First-principles data

W₃TaS₈ (Pmm2, no. 25) (at 4 GPa) was studied in GFN1-xTB (tight binding), where its volume equals 15.9 Å³/atom.
Within SevenNet-l3i5 (machine-learned potential), ScIn2GaO6 (R3) is found to have a shear modulus (Hill average) of 65.20 GPa, a Young's modulus (Hill average) of 173.1 GPa, an elastic constant C11 of 279.8 GPa, an elastic constant C12 of 148.2 GPa, an elastic constant C13 of 109.8 GPa and an elastic constant C33 of 227.8 GPa.
VTiO₄ (I4̄m2, no. 119) (started as Imm2) was studied in SCAN, where its net moment equals 0.17 μB/atom.
niobium nitride (NbN) (Fm3̄m, no. 225) was studied in r²SCAN, where its density of states within about 0.2 eV of the Fermi level equals 0.504 states/eV per atom.
AlSc₅N₆ (C2/m, no. 12) (+1.5% uniaxial strain along [100]) was studied in mBJ, where its calculated smallest direct gap equals 1.583 eV.
Within GGA-PBEsol, Hf2ZrTiO8 (I-4) (-2.4% biaxial strain in the (100) plane) (remark: doubtful) is found to have a mean electron mass of 2.74 m_e.
Within GGA-PBEsol, Al₂BiLaO₆ (R32, no. 155) is found to have a volume of 10.8 Å³/atom.
Within GGA-PBE, GaLiAs₂O₇ (C2, no. 5) is found to have a volume of 11.9 Å³/atom.